When the reaction Ti(NMe2)4 → C8H23N4Ti* + H* (by C-H scission; Ti(NMe2)4 = tetrakis(dimethylamido)titanium) on Mo (110), bare (simulation cell cross-section 1.12 nm²) is calculated with optB88-vdW//r2SCAN+rVV10 (remark: not checked against measurements), the reaction energy before product desorption, relative to the separated reactants, with the surface annealed is -3.88 eV.
When a single Ru adatom at a B step (with a triangular microfacet) of Co(0001) is calculated with r2SCAN+rVV10 (remark: this method missed its lab check on barriers), the diffusion barrier for hops on the terrace above the step is 0.042 eV, the diffusion barrier for hopping along the lower step edge is 0.352 eV, the step-down diffusion barrier via the hopping mechanism, relative to the upper-edge site is 1.303 eV, the saddle-point energy for hopping down the step relative to the terrace-diffusion saddle point is 1.109 eV and the Ehrlich–Schwöbel barrier via atomic exchange (saddle-point energy at the step minus that on the terrace) is -0.198 eV.